First-principles data

baddeleyite-type TiO2 (space group P21/c)
functional: DFT-r2SCAN
average electron effective mass: 3.70 mₑ
experiment: TiO2 (anatase, I41/amd): electron mass 1 m_e (approximate)